DFT results

A15 IrTi₃ (space group Pm-3n) by r2SCAN → rms group velocity of electrons at the Fermi energy 2.59 10⁵ m/s, a-axis plasma energy ħω_p 3.23 eV, b-axis plasma frequency 3.23 eV, plasma frequency ωp along c 3.23 eV